Simulation summary

Calculations on a Si dangling bond (backed by three O) (charge +1; 4.0 Å into the amorphous SiO2 from the interface; nearest its centre are Si at 0.0 Å, O at 1.6 Å and O at 1.6 Å) in a stack of SiO2/Si(110) stack with PBEsol on HSE06 geometries (remark: atoms' shifts narrowly missed their lab check; one small model of the interface; atoms move off their sites) yield a change in initial-state Si 2p binding energy caused by the defect at one atom 3.0 Å from its centre of 0.65 eV, an initial-state Si 2p BE shift due to the defect for the atom with the 3rd highest of 3 distinct values 3.1 Å from its center of 0.56 eV, a defect-induced Si 2p core-level binding energy shift (initial-state approximation, single atom at 3.1 Å from the defect centre, 2nd highest in value of 3 groups there) of 1.32 eV, a defect-induced chemical shift of the silicon 2p binding energy (initial state, one atom, highest value among 3 environments at 3.1 Å from the defect centre) of 1.48 eV, an initial-state O 1s BE shift due to the defect for the atom with the lower of 2 distinct values 3.1 Å from its center of 0.48 eV and a change in O 1s binding energy on introducing the defect (initial-state model, single atom, higher in value of 2 kinds of site 3.1 Å from the defect centre) of 0.90 eV.

Calculations on a Si dangling bond (backed by three C) with added F (charge 0; 0.3 Å into the amorphous SiO2 from the interface; nearest its centre are F at 0.8 Å, Si at 0.8 Å and C at 2.2 Å) in a stack of SiO2-covered 4H-SiC(1-100) with PBEsol on HSE06 geometries (remark: atoms' shifts narrowly missed their lab check; one small model of the interface) yield a change in initial-state Si 2p binding energy caused by the defect at one atom 0.8 Å from its centre of 0.70 eV, a defect-induced ΔE_B(C 1s) (initial state, averaged over 2 atoms 2.2 Å from the defect center) of 0.01 eV, a change in initial-state C 1s binding energy caused by the defect at one atom 2.3 Å from its centre of 0.05 eV, a change in initial-state O 1s binding energy caused by the defect at one atom 2.5 Å from its centre of 0.03 eV, a change in initial-state O 1s binding energy caused by the defect at one atom 3.0 Å from its centre of -0.15 eV and an initial-state Si 2p BE shift due to the defect for the atom with the lower of 2 distinct values 3.1 Å from its center of -0.04 eV.